First-principles data

| formula | space group | system | functional | net magnetic moment [μB/atom] |
|---|---|---|---|---|
| CuNi3V4O14 | P1 | - | hybrid DFT (HSE06) | 0.32 |
| Cs2MnSnTe4 | Fddd | - | DFT (r2SCAN) | 0.62 |
| Ti<sub>4</sub>FeZn(110) surface | P4/mmm | 4.2 Å thick layer | DFT-PBEsol | 0.25 |
| Ir<sub>6</sub>NiGa<sub>5</sub> | - | film, in (001) orientation,, thickness ≈ 13 Å, indexed as {110} in the underlying cubic cell, In substituted for the outermost Ga | DFT (LDA) | 0.00 |